1. ScAlN2 [C2/m]: r2SCAN volume 10.0 Å³/atom